Computed values

At the r²SCAN+rVV10//rev-vdW-DF2 level, the conversion of Si3H8* + Cl* into SiH3SiH2SiH2* + HCl* on the Si-terminated PtSi(011) slab (bulk cell with b < a < c) (remark: not checked against measurements) shows an energy change of the surface reaction, each species adsorbed on its own of 0.61 eV.
At the RPBE on r²SCAN geometries level, Mg-for-Ta substitution in amorphous TaN (mean value over the sites sampled) (remark: not checked against measurements; a learned potential made the glass; some hops end in hardly any well; sites were chosen for an easy hop of the host's atom) shows a barrier to jump into a neighbouring Ta vacancy of 0.28 eV.
According to DFT-r2SCAN, Pca21-phase ZrO2 with Ce on 6.25% of cation sites, the Ce dopants taking adjacent cation planes normal to the polar phase's c axis in succession (fully relaxed Zr30Ce2O64 supercell) (remark: not checked against measurements) has a mean electronic dielectric constant of 5.16.
According to optB86b-vdW, a two-layer heterojunction with MoS2 above and polar α-In2Se3 below (√7×√7 on 2×2 cells, rotated by 19°, the polar layer strained to fit, the polar layer's dipole towards MoS2, which lies on its fourfold side) (remark: not checked against measurements) has a layer-layer binding energy of 17.58 meV Å⁻², a spacing of the atomic planes bounding the van der Waals gap of 3.300 Å and a change in electrostatic potential from the vacuum below to the vacuum above of 1.067 V.
At the B2GP-PLYP-D3(BJ)//ωB97X-D3(BJ) level, the gas-phase ion-pair formation e⁻ + GeMe(NH2)2 → GeMe(NH2)⁺ + NH2⁻ + e⁻ (remark: not checked against measurements) shows a minimum energy thermochemically required for the reaction at 0 K of 9.35 eV.
At the r²SCAN with spin–orbit coupling + Boltzmann transport with a constant relaxation time level, Pd2Be (I4/mmm, no. 139) (r2SCAN-relaxed structure) (remark: the same calculation in r2SCAN missed its lab check on Hall coefficients for a constant mean free path; a component's sign depends on the scattering that is assumed) shows an ordinary low-field Hall coefficient RH for B ∥ a at 295 K (negative for electrons) of -0.723 ×10⁻¹⁰ m³/C, a RH (ordinary, B → 0, B ∥ c, T = 295 K, negative if electron-like) of -0.099 ×10⁻¹⁰ m³/C and an orientationally averaged weak-field ordinary Hall coefficient at 295 K of -0.515 ×10⁻¹⁰ m³/C.
According to DFT-PBEsol, LaRhSi3 (I4mm) (r2SCAN structure) has a ballistic conductance per unit area across the (001) plane of 0.380 ×10¹⁵ S/m², a ballistic conductance per unit area across the (100) plane of 0.434 ×10¹⁵ S/m², a ballistic conductance per unit area across the (110) plane of 0.448 ×10¹⁵ S/m², a ballistic conductance per unit area across the (101) plane of 0.442 ×10¹⁵ S/m² and a ballistic conductance per unit area across the (111) plane of 0.447 ×10¹⁵ S/m².
According to ωB97M-V//ωB97X-D3(BJ), gaseous SiCl2(PMe3) (name: dichloro(trimethylphosphine)silicon) (remark: not checked against measurements) has a vertical ionisation energy (VIE) of 7.82 eV, an adiabatic IP of 7.16 eV, an adiabatic electron affinity Eea of 0.13 eV and a vertical detachment energy (VDE) of the anion of 2.03 eV.
According to CCSD(T)//ωB97X-D3(BJ), the gas-phase dissociative ionization e⁻ + As(iPr)Cl2 → AsCl2 + iPr⁺ + 2 e⁻ (remark: not checked against measurements) has a minimum energy thermochemically required for the reaction at 0 K of 9.98 eV.
According to harmonic transition-state theory on r²SCAN+rVV10//rev-vdW-DF2, the reaction Mo(CH2CHCH2)Cp(CO)2* → Mo(CH2CHCH2)(CO)2* + (Cp)* on Mo(110) precovered with 1.7 (Cp) per nm² (A = 1.75 nm²) (remark: the same calculation in rev-vdW-DF2 missed its lab check on clean surfaces' barriers; a lower path may have been missed; only an estimate, as no saddle converged; may be too fast, as any rise to the separated fragments isn't counted; DFT didn't follow the whole path) has a log10 of the reactive uptake coefficient at 300 °C, excluding site blocking by the layer of 0.0.
At the RPBE level, regular Hf-O bond near the a-HfO2/a-InGaZnO4 interface (1.5 Å into the amorphous HfO2 from interface 2, total charge 0, reaction: Hf-O + H2 → Hf-H + H-O) (remark: one path at one site in one model; not checked against measurements) shows a reaction energy of 0.36 eV.
According to DFT (LDA), Ruddlesden-Popper Sr3Ti2O7 with 2 Hf for Ti in 2 formula units (lowest arrangement found, stress-free, space group Cc, the ideal Ruddlesden-Popper cell's axes a ≤ b, single domain at 0 K and fixed strain) (remark: the same calculation in r2SCAN+rVV10 missed its lab check; the cell is polar, so this may be a frozen ferroelectric's response) has a minimum eigenvalue of the total (electronic + ionic) dielectric tensor of 19.3, a second-largest principal static dielectric constant of 60.6 and a largest eigenvalue of the static dielectric tensor of 63.9.
According to rev-vdW-DF2, Hf_W–V_Se complex in free-standing monolayer 2H-WSe2 (remark: not checked against measurements) has a binding energy (energy cost of separating the pair) for neutral pair from neutral constituents of 0.16 eV.
At the DFT-r2SCAN level, B on Ge's site in rutile GeO2 (P42/mnm) shows a number of unpaired electrons (q = +3) of 0.0, a number of unpaired electrons (q = +2) of 1, a number of unpaired electrons (q = +1) of 0.0, a number of unpaired electrons (q = 0) of 1 and a number of unpaired electrons (q = -1) of 0.0.
According to DFT-r2SCAN, Bi on the Al site in alpha-Al2O3 (R-3c, no. 167) (charge +2, atom: Al with 6 O at 1.81 to 2.08 Å, 2.9 Å from the defect) has a QTAIM atomic charge of Al in the ground state of 2.50 e and a Δq_Bader(Al) relative to the pristine bulk of -0.01 e.
At the rev-vdW-DF2 level, the band of the antisymmetric N-H stretch of weakly hydrogen-bonded NH2 bonded to Si (one mode per cell) at the reacting site before the step N-H* + SiH2I2 → N-SiH2I* + HI on β-Si3N4(0001) (NH2: 6.0 nm⁻², NH: 6.0 nm⁻²) (simulation cell of 1.5 nm²) (remark: such values missed their lab check in r2SCAN+rVV10) shows a band position (harmonic approximation) of 3492 cm-1.